DFT-r2SCAN predicts that Au<sub>2</sub>Al<sub>2</sub>SSe<sub>3</sub> (C2) has a mean electronic relative permittivity of 6.708 and a long-wavelength refractive index (mean over directions) of 2.590.

HSEsol gives Ag<sub>2</sub>InSnSb<sub>2</sub> (R3m) (-0.75% uniaxial deformation along [0001]) a computed band gap of 0.00 eV.

DFT-HSE06 gives Ti<sub>2</sub>ZrMoC<sub>4</sub> (Pmmm) a computed band gap of 0.00 eV.

PET-OMat-S (machine-learned potential) predicts that Hg2Zn3S4Se (Imm2) has a shear modulus (Hill average) of 24.33 GPa, a Young's modulus (Hill average) of 64.05 GPa, a Poisson's ratio (Hill average) of 0.316, a longitudinal speed of sound in a polycrystal of 3.981 km/s, a transverse speed of sound in a polycrystal of 2.064 km/s and an elastic Debye temperature of 240.5 K.

DFT-HSE06 gives TiSn<sub>3</sub>C<sub>4</sub> (P3m1) a computed band gap of 1.49 eV.

r2SCAN+D3(BJ) gives PbSiC (Imm2) a volume of 18.8 Å³ per atom.

DFT (LDA) gives ordered Mg<sub>0.5</sub>Zn<sub>0.5</sub>O (P4/mmm) (+1.5% uniaxial deformation along [110]) an energy relative to the unstrained cell of 1.331 meV/atom and a uniaxial stress, positive in tension of 3.028 GPa.

Experiment gives unstrained IrO2 (rutile, P42/mnm) a resistivity of 35 μΩ cm (bulk). DFT-PBEsol predicts that IrO<sub>2</sub> (P4<sub>2</sub>/mnm) (-1.5% uniaxial deformation along [001]) has a resistivity at 300 K of 8.0 μΩ cm.